Simulation summary

r²SCAN gives a neutral N vacancy in HfTi3N (space group Pmn21) a vacancy-induced change in total magnetic moment of 0.00 μB. r²SCAN gives a neutral O vacancy in CoAl2O4 (space group Fd-3m) a vacancy-induced change in total magnetic moment of 0.00 μB. r²SCAN gives a neutral vacancy on the sulfur sublattice (VS) in Zn₃Al₂S₆ (space group R3, #146) a vacancy-induced change in total magnetic moment of 0.00 μB. r²SCAN gives a neutral S vacancy in Pt5S4 (space group P21/c) a vacancy-induced change in total magnetic moment of 0.00 μB. HSE06 predicts that a neutral vacancy on the oxygen sublattice (VO) in barium germanate (BaGeO₃) (space group P2₁2₁2₁, #19) has a vacancy-induced change in total magnetic moment of 0.00 μB. r²SCAN gives a neutral Ni vacancy in Ni4Ga3Si (space group R3) a vacancy-induced change in total magnetic moment of 0.00 μB. r²SCAN predicts that a neutral O vacancy in LaNiO3 (space group Pnma) has a vacancy-induced change in total magnetic moment of 1.99 μB.